1. Ca8As5I [I-4]: r²SCAN+rVV10 in-plane (ab) electron effective mass 1.7 mₑ, electron effective mass along the c axis 2.0 mₑ